the reaction CH3Cl* → CH3* + Cl* on Mo/Si-terminated tetragonal MoSi2(110) was studied in optB88-vdW//rev-vdW-DF2 (remark: the same calculation in rev-vdW-DF2 missed its lab check), where its activation barrier from the adsorbed reactant equals 0.70 eV and its energy of the transition state relative to the gas-phase reactant equals -0.06 eV.
CF$_{3}$C(O)O* dissociation to CF$_{2}$C(O)O* + F* at the (100) surface of iridium was studied in rev-vdW-DF2 (remark: this method missed its lab check), where its activation barrier from the adsorbed reactant equals 1.29 eV.
the reaction HCO* → CO* + H* on Rh(100) was studied in r2SCAN+rVV10//rev-vdW-DF2 (remark: the same calculation in rev-vdW-DF2 missed its lab check), where its activation barrier from the adsorbed reactant equals 0.45 eV.
Within RPBE//rev-vdW-DF2, MoO$_{2}$I* dissociation to MoOI* + O* at the (111) surface of molybdenum (remark: a pose with a barely broken bond is lower) is found to have an activation barrier from the adsorbed reactant of 0.51 eV.
the loss of one H atom from adsorbed Hf(NH$_{2}$)Br$_{2}$ to the Hf/N-terminated HfN(100) surface, leaving Hf(NH)Br$_{2}$* and H* was studied in optB88-vdW//rev-vdW-DF2 (remark: the same calculation in rev-vdW-DF2 missed its lab check; the barrier may be too low, as DFT didn't follow the whole path), where its activation barrier from the adsorbed reactant equals 0.66 eV.
Within r2SCAN+rVV10//rev-vdW-DF2, the reaction Zr(CH3O)(CH3)* → Zr(CH3O)* + CH3* on Al-terminated D023-ZrAl3(110) (remark: the same calculation in rev-vdW-DF2 missed its lab check; the saddle has no imaginary mode on a rigid slab) is found to have an activation barrier from the adsorbed reactant of 0.89 eV.
Within r2SCAN+rVV10//rev-vdW-DF2, the reaction Ru(Me-amd)2(CO)2* → Ru(CH3NC(CH3)NCH2)(Me-amd)(CO)2* + H* on Ru(0001) (Me-amd: N,N'-dimethylacetamidinate) (remark: the same calculation in rev-vdW-DF2 missed its lab check) is found to have an activation barrier from the adsorbed reactant of 0.45 eV and an energy of the transition state relative to the gas-phase reactant of -5.08 eV.
Within r2SCAN+rVV10//rev-vdW-DF2, the reaction RuHCl3* → RuCl3* + H* on Al/Ru-terminated RuAl(110) (remark: the same calculation in rev-vdW-DF2 missed its lab check; the slab's lower magnetic state isn't used) is found to have an activation barrier from the adsorbed reactant of 0.16 eV.
Within rev-vdW-DF2, the reaction Al(C2H5)3* → Al(C2H5)2* + C2H5* on Al-terminated γ-TiAl(110) precovered with 8.8 CH3 per nm² (1.37 nm² cell) (remark: this method missed its lab check on clean surfaces' barriers; the surface itself rearranges; the layer has a lower arrangement that the search missed; the search may have missed a lower arrangement of the layer; may include a further rebuilding of the surface; the layer is metastable) is found to have an activation barrier from the adsorbed reactant of 1.43 eV.
Within r2SCAN+rVV10//rev-vdW-DF2, the reaction Al(iPr-amd)(CH3)* → Al(iPr-amd)* + CH3* on Al-terminated NiAl(100) (iPr-amd: N,N'-diisopropylacetamidinate) (remark: the same calculation in rev-vdW-DF2 missed its lab check; a much lower path may exist) is found to have an activation barrier from the adsorbed reactant of 1.29 eV.
Within r2SCAN+rVV10//rev-vdW-DF2, the CH$_{2}$CN* → CHCN* + H* step on a η2-CuAl(001) slab with Al/Cu termination, Miller indices referred to axes b < c < a (remark: the same calculation in rev-vdW-DF2 missed its lab check) is found to have an activation barrier from the adsorbed reactant of 1.38 eV.
Within optB88-vdW//rev-vdW-DF2, the reaction Al(C2H5)2Cl* → Al(C2H5)Cl* + C2H5* on Al-terminated Ni2Al3(10-11) (remark: the same calculation in rev-vdW-DF2 missed its lab check) is found to have an activation barrier from the adsorbed reactant of 0.24 eV and an energy of the transition state relative to the gas-phase reactant of -1.71 eV.
Within optB88-vdW//rev-vdW-DF2, SiH$_{3}$Cl* → SiH$_{3}$* + Cl* on a CoSi(100) slab (Co/Si-terminated) with a preadsorbed Cp coverage of 1.9 nm⁻² (cell cross-section 1.56 nm^2) (remark: the same calculation in rev-vdW-DF2 missed its lab check on clean surfaces' barriers; it may split as it lands; the barrier may be too high, as the path starts above the reactants' lowest state) is found to have an activation barrier from the adsorbed reactant of 0.56 eV.